DFT results

- BaMgNi4P4 in P4/mmm: r²SCAN width of the hyperbolic range of photon energy 0.00 eV, chroma C* 10, lightness L* 66, redness a* 10, yellowness b* -3, least plasma energy over polarisations 2.56 eV
- tetragonal Cs1 Ga1 O2 in No. 122: HSE06 calculated band gap 5.05 eV
- tetragonal Al1 Os2 Si1 in No. 123: r²SCAN magnetic moment 0.00 μB/atom
- rhombohedral Li1 O6 Ta1 W1 in No. 146: HSE06 calculated least direct gap 4.46 eV, calculated band gap with spin-orbit coupling 4.30 eV
- cubic K₂TiBr₆ (potassium hexabromotitanate) in No. 225, gap: G0W0: the Bethe-Salpeter equation (on r2SCAN's bands, from G0W0's gap) calculated photon energy of the first bright exciton (counted from G0W0's gap) 2.69 eV
- O1-nickel dioxide in No. 164: r2SCAN+rVV10 density 5.22 g/cm³, cohesive energy 4.46 eV/atom
- tetragonal CaH (calcium monohydride) in No. 129: r2SCAN+rVV10 density 1.64 g/cm³, energy above competing phases 27 meV/atom, cohesive energy 2.78 eV/atom, states at Fermi level 0.46 per eV per atom
- tetragonal Nb4 Sn1 W5 in No. 123, non-spin-polarized: r²SCAN density 13.65 g/cm³, cohesive energy 6.86 eV/atom, states at Fermi level 0.758 per eV per atom